## hexagonal BaPb₂Rh₃ in No. 191
r²SCAN+SOC results
ΔE_f: -0.31 eV atom⁻¹

## tetragonal germanium diselenide in No. 92, +4.5% shear strain between [100] and [001]
HSE06 hybrid DFT results
absorption edge at α = 10 μm⁻¹: 2.687 eV
reflectance R at λ = 589 nm: 25.16 %
index of refraction at 589 nm: 3.013
imaginary part of the refractive index at 589 nm: 0.000
index of refraction at 193 nm: 1.995
imaginary part of the refractive index at 193 nm: 1.784
measured: unstrained GeSe2 (phase not stated): refractive index = 2.83 (at 589 nm, middle principal value)

## trigonal Co₇Ni₂ in No. 162
r2SCAN meta-GGA results
transverse sound velocity v_t of the polycrystalline aggregate: 3.275 km/s
Debye temperature Θ_D from the average sound velocity: 494.9 K

## Sc3GaN2 in P63/mmc
DFT (PBEsol) results
ΔE_f: -1.60 eV atom⁻¹

## C14H8S2 in P21/c
HSE06+D3(BJ) results
conduction-band effective mass: 2.03 m_0

## CoRuAgCu in Pmm2
SevenNet-0 (machine-learned potential) results
lowest zone-center optical phonon frequency (negative if imaginary): 60.65 cm-1

## orthorhombic ordered W₀.₆Mo₀.₄ in No. 69, +0.75% uniaxial strain along [001]
DFT (PBEsol) results
calculated band gap: 0.00 eV

## Li3ReH6 in Fm-3m
r2SCAN meta-GGA results
D(E) averaged from about 0.2 eV below to about 0.2 eV above E_F: 0.313 states/eV per atom
near-E_F spin polarization: -100 %
highest spin magnetic moment among all atomic sites: 1.896 μ_B